When orthorhombic HoScS3 (101) [#62] is calculated with r2SCAN, the surface energy σ is 0.78 J m⁻². We ran r2SCAN on the (010) surface of MnGeO4 [P21/c] and found that its surface energy σ is 1.32 J m⁻². We ran r2SCAN+U on the (132) surface of K2Mn4FeAlO12 [C2/m] and found that its surface energy σ is 0.91 J m⁻². When tetragonal ordered Rb0.75K0.25BiO3 (201) [#123] is calculated with r2SCAN, the surface energy σ is 0.75 J m⁻². We ran r2SCAN on tetragonal K4Zn2Sn12Ge9 (001) [#131] (remark: may be polar) and found that its surface energy σ is 0.66 J m⁻². When monoclinic Pr2Co2Al (20-1) [#15] is calculated with r2SCAN, the surface energy σ is 1.10 J m⁻². We ran r2SCAN on cubic RhIrP (210) [#216] and found that its surface energy σ is 2.16 J m⁻². We ran r2SCAN+rVV10 on tetragonal KBeAlAs2 (103) [#119] (remark: may be polar) and found that its surface energy σ is 0.59 J m⁻². We ran r2SCAN on tetragonal yttrium tetraboride (201) [#127] and found that its surface energy σ is 2.15 J m⁻². When tetragonal FeCu (110) [#123] is calculated with r2SCAN, the surface energy σ is 2.05 J m⁻². We ran r2SCAN+rVV10 on tetragonal Ba4Bi2Te (211) [#122] (remark: perhaps lowered by a distortion) and found that its surface energy σ is 0.60 J m⁻². When tetragonal NaCoPtO4 (210) [#91] (spin polarisation off) is calculated with r2SCAN (remark: may be polar), the surface energy σ is 1.58 J m⁻². We ran r2SCAN on pyrochlore lutetium titanate (331) and found that its surface energy σ is 1.23 J m⁻². When orthorhombic Sc2Si3 (110) [#43] is calculated with r2SCAN, the surface energy σ is 1.10 J m⁻². We ran r2SCAN on tetragonal Zr6RuOs2 (001) [#139] and found that its surface energy σ is 1.61 J m⁻². We ran r2SCAN on the (21-30) surface of Zr6RuAl2 [P-62m] and found that its surface energy σ is 1.83 J m⁻². We ran r2SCAN on the (01-15) surface of Ta16CuGa7C4 [R3m] and found that its surface energy σ is 2.58 J m⁻². When tetragonal MgHf9Ga2Sb4 (101) [#121] is calculated with r2SCAN+rVV10, the surface energy σ is 1.73 J m⁻². When triclinic Pb5Ti5O14 (122) [#1] is calculated with r2SCAN+U (remark: may be polar), the surface energy σ is 0.75 J m⁻². When tetragonal CsLiZn2Te3 (212) [#131] is calculated with r2SCAN+rVV10 (remark: perhaps lowered by a distortion), the surface energy σ is 0.29 J m⁻². We ran PBEsol on tetragonal AlHf2TaO8 (105) [#121] and found that its surface energy σ is 1.43 J m⁻². We ran r2SCAN+rVV10 on rhombohedral TiNb3Te3I5 (11-26) [#160] and found that its surface energy σ is 0.45 J m⁻². When the (100) surface of chalcopyrite ZnSnP2 [I-42d] is calculated with r2SCAN, the surface energy σ is 0.83 J m⁻². When rhombohedral HfNb3O6 (3-1-21) [#148] is calculated with r2SCAN, the surface energy σ is 1.30 J m⁻².